Computed values

crystal	case	functional	remark	O 1s binding energy shift in the initial-state approximation, relative to the O mean in the pristine film [eV]	initial-state O 1s core-level shift (CLS) from the same atom's binding energy in the pristine structure [eV]
amorphous mixed oxide of indium, gallium and zinc in the atomic proportions 1:2:1	O atom (bonded to 2 Ga and 1 Zn; 2.65 Å from the defect) at an O vacancy (charge +2; the missing O was bonded to 2 In, 1 Ga and 1 Zn; nearest metals In at 2.3 Å, In at 2.5 Å, Ga at 2.5 Å, Zn at 2.5 Å and In at 3.3 Å)	r2SCAN	not checked against measurements; a learned potential made the glass; without the cell's charged background, about 0.2 eV higher per unit of positive charge; with the core hole its sign may differ	0.55	0.67